Relaxed structures from a DFT study of the step TiCl4 → TiCl3* + Cl* on Ru(0001), with a quarter layer of O in hcp hollows (2×2)

They can include metastable forms, forms that only their symmetry keeps from distorting, and reference structures, such as a clean host or a free molecule. Many lattices were held, and may come from another functional. Learned potentials proposed many of the starting structures, and made any amorphous part.

A slab (4 Cl, 4 O, 64 Ru and 1 Ti atoms), relaxed in r2SCAN+rVV10 with the first 32 atoms held:
73
Lattice="10.788 0 0 -5.394 9.3427 0 0 0 21" pbc="T T F"
Ru 0 1.557 4.75
Ru 2.697 1.557 4.75
Ru 5.394 1.557 4.75
Ru 8.091 1.557 4.75
Ru -1.348 3.893 4.75
Ru 1.348 3.893 4.75
Ru 4.045 3.893 4.75
Ru 6.743 3.893 4.75
Ru -2.697 6.228 4.75
Ru 0 6.228 4.75
Ru 2.697 6.228 4.75
Ru 5.394 6.228 4.75
Ru -4.045 8.564 4.75
Ru -1.348 8.564 4.75
Ru 1.348 8.564 4.75
Ru 4.045 8.564 4.75
Ru 1.348 0.779 6.876
Ru 4.045 0.779 6.876
Ru 6.743 0.779 6.876
Ru 9.44 0.779 6.876
Ru 0 3.114 6.876
Ru 2.697 3.114 6.876
Ru 5.394 3.114 6.876
Ru 8.091 3.114 6.876
Ru -1.348 5.45 6.876
Ru 1.348 5.45 6.876
Ru 4.045 5.45 6.876
Ru 6.743 5.45 6.876
Ru -2.697 7.786 6.876
Ru 0 7.786 6.876
Ru 2.697 7.786 6.876
Ru 5.394 7.786 6.876
Ru 2.706 1.545 9.018
Ru 8.076 1.541 8.99
Ru 0.025 1.563 8.996
Ru 5.402 1.558 8.995
Ru -1.323 3.905 9.019
Ru 1.337 3.902 9.005
Ru 4.062 3.898 9.015
Ru 6.728 3.905 9.03
Ru -2.691 6.222 8.983
Ru -0.004 6.21 9.007
Ru 2.705 6.222 9.008
Ru 5.402 6.218 9.01
Ru -4.031 8.561 9.024
Ru -1.363 8.573 9.024
Ru 1.355 8.568 9
Ru 4.035 8.55 8.97
Ru 9.41 0.756 10.985
Ru 2.686 3.183 11.033
Ru 1.334 5.455 11.047
Ru 0.037 7.73 11.026
Ru 2.667 7.794 11.048
Ru 6.811 0.72 11.094
Ru 1.408 0.766 11.117
Ru 4.006 0.765 11.117
Ru 8.11 3.115 11.064
Ru 0.011 3.182 11.088
Ru 5.386 3.227 11.103
Ru -1.229 5.391 11.111
Ru 4.082 5.405 11.055
Ru 6.659 5.4 11.1
Ru -2.688 7.844 11.122
Ru 5.351 7.775 11.076
O 5.43 1.609 12.224
O -2.676 6.161 12.216
O -0.071 1.556 12.5
O 8.13 0 12.654
Cl 2.797 0.011 13.087
Cl 8.23 2.934 13.499
Cl 5.202 7.95 13.501
Ti 9.437 0.799 13.655
Cl 9.511 0.82 15.865

A slab (4 Cl, 4 O, 64 Ru and 1 Ti atoms), relaxed in rev-vdW-DF2 with the first 32 atoms held:
73
Lattice="10.788 0 0 -5.394 9.3427 0 0 0 21" pbc="T T F"
Ru 0 1.557 4.75
Ru 2.697 1.557 4.75
Ru 5.394 1.557 4.75
Ru 8.091 1.557 4.75
Ru -1.348 3.893 4.75
Ru 1.348 3.893 4.75
Ru 4.045 3.893 4.75
Ru 6.743 3.893 4.75
Ru -2.697 6.228 4.75
Ru 0 6.228 4.75
Ru 2.697 6.228 4.75
Ru 5.394 6.228 4.75
Ru -4.045 8.564 4.75
Ru -1.348 8.564 4.75
Ru 1.348 8.564 4.75
Ru 4.045 8.564 4.75
Ru 1.348 0.779 6.876
Ru 4.045 0.779 6.876
Ru 6.743 0.779 6.876
Ru 9.44 0.779 6.876
Ru 0 3.114 6.876
Ru 2.697 3.114 6.876
Ru 5.394 3.114 6.876
Ru 8.091 3.114 6.876
Ru -1.348 5.45 6.876
Ru 1.348 5.45 6.876
Ru 4.045 5.45 6.876
Ru 6.743 5.45 6.876
Ru -2.697 7.786 6.876
Ru 0 7.786 6.876
Ru 2.697 7.786 6.876
Ru 5.394 7.786 6.876
Ru 2.705 1.549 9.024
Ru 8.075 1.543 8.999
Ru 0.023 1.562 8.999
Ru 5.401 1.557 9.002
Ru -1.327 3.904 9.024
Ru 1.34 3.901 9.01
Ru 4.059 3.898 9.02
Ru 6.73 3.905 9.036
Ru -2.691 6.223 8.99
Ru -0.005 6.213 9.012
Ru 2.705 6.224 9.012
Ru 5.402 6.221 9.017
Ru -4.033 8.561 9.03
Ru -1.362 8.572 9.031
Ru 1.352 8.567 9.006
Ru 4.036 8.551 8.98
Ru 9.425 0.765 10.999
Ru 0.034 7.73 11.045
Ru 6.801 0.722 11.11
Ru 1.397 0.773 11.126
Ru 4.01 0.767 11.131
Ru 8.108 3.114 11.084
Ru 0.01 3.171 11.098
Ru 2.685 3.182 11.051
Ru 5.384 3.223 11.115
Ru -1.237 5.395 11.122
Ru 4.076 5.41 11.07
Ru 6.662 5.403 11.112
Ru 1.338 5.46 11.061
Ru -2.688 7.838 11.134
Ru 2.663 7.794 11.066
Ru 5.352 7.777 11.096
O 5.425 1.616 12.261
O -2.68 6.158 12.25
O -0.069 1.567 12.533
O 2.706 9.313 12.665
Cl 2.786 0.004 13.091
Cl 8.21 2.927 13.512
Cl 5.201 7.941 13.514
Ti 9.419 0.787 13.668
Cl 9.486 0.801 15.886

A slab (4 Cl, 4 O, 64 Ru and 1 Ti atoms), relaxed in PBEsol with the first 32 atoms held:
73
Lattice="10.788 0 0 -5.394 9.3427 0 0 0 21" pbc="T T F"
Ru 0 1.557 4.75
Ru 2.697 1.557 4.75
Ru 5.394 1.557 4.75
Ru 8.091 1.557 4.75
Ru -1.348 3.893 4.75
Ru 1.348 3.893 4.75
Ru 4.045 3.893 4.75
Ru 6.743 3.893 4.75
Ru -2.697 6.228 4.75
Ru 0 6.228 4.75
Ru 2.697 6.228 4.75
Ru 5.394 6.228 4.75
Ru -4.045 8.564 4.75
Ru -1.348 8.564 4.75
Ru 1.348 8.564 4.75
Ru 4.045 8.564 4.75
Ru 1.348 0.779 6.876
Ru 4.045 0.779 6.876
Ru 6.743 0.779 6.876
Ru 9.44 0.779 6.876
Ru 0 3.114 6.876
Ru 2.697 3.114 6.876
Ru 5.394 3.114 6.876
Ru 8.091 3.114 6.876
Ru -1.348 5.45 6.876
Ru 1.348 5.45 6.876
Ru 4.045 5.45 6.876
Ru 6.743 5.45 6.876
Ru -2.697 7.786 6.876
Ru 0 7.786 6.876
Ru 2.697 7.786 6.876
Ru 5.394 7.786 6.876
Ru 2.705 1.547 8.999
Ru 8.077 1.541 8.972
Ru 0.023 1.564 8.974
Ru 5.402 1.559 8.976
Ru -1.325 3.904 8.998
Ru 1.339 3.902 8.983
Ru 4.061 3.899 8.992
Ru 6.73 3.905 9.009
Ru -2.691 6.222 8.965
Ru -0.004 6.211 8.984
Ru 2.706 6.224 8.989
Ru 5.403 6.22 8.991
Ru -4.033 8.563 9.005
Ru -1.362 8.573 9.004
Ru 1.354 8.568 8.979
Ru 4.036 8.551 8.955
Ru 9.413 0.758 10.963
Ru 8.11 3.114 11.038
Ru 0.011 3.178 11.048
Ru 2.687 3.19 10.999
Ru 4.082 5.407 11.018
Ru 1.333 5.456 11.01
Ru 0.038 7.727 10.993
Ru 2.662 7.799 11.016
Ru 6.803 0.721 11.061
Ru 1.404 0.772 11.082
Ru 4.008 0.768 11.082
Ru 5.385 3.225 11.064
Ru -1.236 5.395 11.07
Ru 6.663 5.403 11.061
Ru -2.686 7.841 11.085
Ru 5.349 7.775 11.05
O 5.425 1.616 12.183
O -2.677 6.159 12.172
O -0.061 1.572 12.435
O 2.724 9.324 12.58
Cl 2.767 0.005 12.992
Cl 8.228 2.912 13.434
Cl 5.199 7.97 13.439
Ti 9.434 0.797 13.584
Cl 9.494 0.814 15.79
